* Hf₄AuN₃ [P6₃/mmc, No. 194]: HSE06 computed Eg^SOC 0.00 eV
* WMgB₄ [Immm, No. 71]: r²SCAN CIE L* 73, a* value 2, color parameter b* 7, C*ab 7
* USc₃Tl₃S₈ [R3̄m, No. 166]: r2SCAN+rVV10 Tl 6s PDOS per atom integrated over occupied states 1.9, band center ε_6s − E_VBM of occupied Tl states -4.95 eV, Tl 6p PDOS per atom integrated over occupied states 0.9, Sc 3d PDOS per atom integrated over occupied states 1.6, U 6d PDOS per atom integrated over occupied states 2.4, U 5f PDOS per atom integrated over occupied states 2.9
* GaV₁₁ [Immm, No. 71]: r²SCAN electronic density of states at the Fermi level N(EF) 1.19 per eV per atom
* Sn₂In₃PtBa₃ [P6̄2m, No. 189]: r²SCAN CIE L* 78, a* value 3, color parameter b* 0.00, C*ab 3
* C13H17N3O [Cc]: r2SCAN+rVV10 C 2p PDOS per atom integrated over occupied states 2.8, band center ε_2p − E_VBM of occupied C states -5.05 eV, H 1s PDOS per atom integrated over occupied states 0.7, band center ε_1s − E_VBM of occupied H states -5.14 eV, O 2p PDOS per atom integrated over occupied states 4.4, band center ε_2p − E_VBM of occupied O states -3.98 eV
* Ti₃MnO₈ [P6₃mc, No. 186]: r2SCAN+U nearest-neighbour Mn–O distance 1.87 Å, nearest-neighbour Ti–O distance 1.94 Å
* AlW₂V [P4₂/mmc, No. 131]: r²SCAN imaginary dielectric function ε2 (interband only) at 3 eV 23, imaginary dielectric function ε2 (interband only) at 5 eV 14